BN [P63/mmc] (+2.4% biaxial strain in the (0001) plane) was studied in optB88-vdW (remark: doubtful), where its directionally averaged hole effective mass (harmonic mean) equals 1.224 m_e.